Simulation summary

hexagonal ZnSe by LDA (remark: doubtful: it includes the strain energy of another functional's geometry) -> formation energy -0.65 eV/atom [lab value: ZnSe (F-43m): formation enthalpy -163.2 kJ/mol (298 K)]
Zr2VRu3Si3 (space group No. 38) by LDA (remark: doubtful) -> formation energy -0.79 eV/atom
CdSn5O6 (space group No. 8) by PBE -> formation energy -1.22 eV/atom
GdRe6Sn6 (space group P6/mmm) by PBE+U -> formation energy 0.24 eV/atom
Al4Se3S (space group No. 8) by PBEsol+D3 (remark: doubtful: it includes the strain energy of another functional's geometry) -> formation energy -0.72 eV/atom
Ti3Co3GeSi2 (space group No. 189) by SCAN (remark: doubtful: it includes the strain energy of another functional's geometry) -> formation energy -0.72 eV/atom
GaInAlN3 (space group P3m1) by PET-OMat-S (machine-learned potential) -> formation energy -0.25 eV/atom
PtRu6CuAl8 (space group No. 47) by PBE (remark: doubtful: it includes the strain energy of another functional's geometry) -> formation energy -0.65 eV/atom
MoAg (space group Pmma) by PBE+rVV10L (remark: doubtful: it includes the strain energy of another functional's geometry) -> formation energy 0.50 eV/atom
ScAlSi2O7 (space group No. 5) by LDA (remark: doubtful: it includes the strain energy of another functional's geometry) -> formation energy -3.42 eV/atom
Y2Si3As4O3 (space group No. 113) by PBE -> formation energy -1.36 eV/atom
ZrNbN2 (space group P3m1) by PBEsol -> formation energy -1.60 eV/atom
Pb2ZrTiO6 (space group No. 123) by PBEsol -> formation energy -2.42 eV/atom
WReS4, sheet by PBE -> formation energy -0.64 eV/atom
Al2B4N3Sb3 (space group Amm2) by LAK (remark: doubtful: it includes the strain energy of another functional's geometry) -> formation energy 0.39 eV/atom
TaCrC2 (space group No. 166) by LAK (remark: doubtful: it includes the strain energy of another functional's geometry) -> formation energy -0.16 eV/atom
CaPbNb2O6 (space group No. 123) by LDA (remark: doubtful: it includes the strain energy of another functional's geometry) -> formation energy -2.67 eV/atom
Mg2SnSiO6 (space group No. 146) by PBE+D3(BJ) -> formation energy -2.45 eV/atom
CaZnFe4O8 (space group No. 160) by PBE -> formation energy -1.48 eV/atom
Mo3HfS8 (space group No. 187) by rev-vdW-DF2 -> formation energy -1.10 eV/atom
GeSi11 (space group No. 8) by RPBE (remark: doubtful: it includes the strain energy of another functional's geometry) -> formation energy 0.03 eV/atom
Li6NiCl8 (space group No. 225) by LDA -> formation energy -1.77 eV/atom
Ti4TaC5 (space group No. 139) by PBE (remark: doubtful: it includes the strain energy of another functional's geometry) -> formation energy -0.90 eV/atom
ZrTaSi2 (space group No. 11) by BLYP (remark: doubtful: it includes the strain energy of another functional's geometry) -> formation energy -0.37 eV/atom
SrHg2SnO5 (space group No. 156) by PBE+D3(BJ) -> formation energy -1.03 eV/atom
TiFeO3 (space group Cmcm) by PBE -> formation energy -2.08 eV/atom [lab value: TiFeO3 (ilmenite, R-3): formation enthalpy -1231.9 kJ/mol (298 K, internally consistent dataset, optimised value)]
Sn4C3Ge (space group No. 215) by MACE-MPA-0 (machine-learned potential) -> formation energy 0.69 eV/atom
RhPtPb4 (space group No. 67) by MACE-MPA-0 (machine-learned potential) -> formation energy -0.11 eV/atom
W2SnGeO8 (space group No. 35) by PBEsol -> formation energy -1.81 eV/atom
MoPb2 (space group No. 180) by PET-OMat-S (machine-learned potential) -> formation energy 0.74 eV/atom
SnWO5 (space group No. 31) by LDA -> formation energy -2.13 eV/atom
TaAl (space group No. 187) by optB86b-vdW -> formation energy -0.18 eV/atom [lab value: TaAl (phase not stated): formation enthalpy -19.2 kcal/mol, or -0.416 eV/atom (298 K)]